First-principles data

B₆BaNi₁₂ (space group R3̄m, no. 166) / r2SCAN meta-GGA / perceptual lightness L* 78 / CIELAB a* 0.00 / color parameter b* 5 / C* (CIELAB color) 5
CaGa₂Mg₂ (space group I4/mmm, no. 139) / r2SCAN meta-GGA / perceptual lightness L* 83 / CIELAB a* 2 / color parameter b* 18 / C* (CIELAB color) 18
InPdTe (space group F4̄3m, no. 216) / r2SCAN meta-GGA / perceptual lightness L* 77 / CIELAB a* -4 / color parameter b* -1 / C* (CIELAB color) 5
NbPd4Au3 (space group I4/mmm) / r2SCAN meta-GGA / perceptual lightness L* 86 / CIELAB a* -1 / color parameter b* 5 / C* (CIELAB color) 5